a Si vacancy near the interface of pseudomorphic Si0.5Ge0.5 on Si(001), 2.0 Å into the Si from interface 1, at a site bonded to 4 Si / r2SCAN (remark: one site in one model; a metastable level in HSE06; a nearby site is lower; a lower state of another sort isn't counted; the same calculation in HSE06 missed its lab check) / defect transition level (0/-1) above E<sub>V</sub> of Si<sub>0.5</sub>Ge<sub>0.5</sub>: 0.05 eV / defect transition level (-1/-2) above E<sub>V</sub> of Si<sub>0.5</sub>Ge<sub>0.5</sub>: 0.01 eV
SiO<sub>2</sub> on Si<sub>0.5</sub>Ge<sub>0.5</sub>(001) pseudomorphic to Si, Si dangling bond (backed by two Si and one Ge, a centre of the Pb family) near the interface, 0.9 Å from interface 1 on the Si<sub>0.5</sub>Ge<sub>0.5</sub> side / HISS (remark: one site in one model; one charge is only metastable; the same calculation in HSE06 failed its lab check on Si and SiC) / defect transition level (+1/0) above E<sub>V</sub> of Si<sub>0.5</sub>Ge<sub>0.5</sub>: -0.34 eV
interstitial H near the interface of HfO2/SiO2 on Si0.5Ge0.5(001) strained to Si, 6.7 Å into the Si0.5Ge0.5 from interface 1, the upper (001) face of Si0.5Ge0.5 against SiO2, bonded to 1 Ge + 1 Si at charge +1, bonded to 1 Si at charge -1 / HSE06 (remark: one site in one model; includes a wider rearrangement of the stack; its depth differs with its charge; this method missed its lab check) / defect transition level (+1/-1) above E<sub>V</sub> of Si<sub>0.5</sub>Ge<sub>0.5</sub>: 0.27 eV / E<sub>c</sub> − E(+1/-1), Si<sub>0.5</sub>Ge<sub>0.5</sub>: 0.46 eV / Fermi level above the amorphous SiO<sub>2</sub> VBM at which charge states +1 and -1 have equal formation energy: 4.78 eV / E<sub>CBM</sub>(a-SiO<sub>2</sub>) − ε(+1/-1): 2.69 eV / Fermi level above the amorphous HfO<sub>2</sub> VBM at which charge states +1 and -1 have equal formation energy: 4.00 eV / E<sub>CBM</sub>(a-HfO<sub>2</sub>) − ε(+1/-1): 1.55 eV